Computed values

Crystal, Space group, Case, Theory, Remark, Result
Sr2In2Al, C2/m, "(100) surface, 10.4 Å film", GGA-PBEsol, -, calculated bandgap energy 0.0 eV
Mg2Pd2Pt4B, I4/mmm, -, GGA-PBEsol, -, E_form -0.7 eV atom⁻¹
Zr6PdTe2, P31m, "neutral Zr vacancy (12-fold site), 27-atom cell, from the pure elements", HSE06 hybrid DFT, doubtful: it includes the strain energy of another functional's geometry, formation energy 2.3 eV
PdGa3Sn intermetallic, P21/m, "(010) face, slab thickness = 7.8 Å", HSE06 hybrid DFT, doubtful: it includes the strain energy of another functional's geometry, surface energy per unit area 0.7 J m-2
La4N2O3, C2/m, "neutral missing lanthanum atom (V_La) (6-fold site), supercell size: 45 atoms", r2SCAN meta-GGA, -, net μ_spin per cell 3 μ_B
Nb6PtAg, Pm-3, "Au substituting for Ag, 1 in 4", DFT-LDA, doubtful: it includes the strain energy of another functional's geometry, substitutional energy -1.1 eV
ZrInTe, I4/mmm, "(100) surface, 4.0 Å film", HSE06 hybrid DFT, -, electronic DOS in a window of about ±0.2 eV centered on the Fermi energy 0.859 states/eV per atom
strontium gallium silicide SrGaSi, P-6m2, "aluminum-on-gallium substitution (Al_Ga), on 1 of 8 sublattice sites", GGA-PBEsol, -, substitutional energy 0.3 eV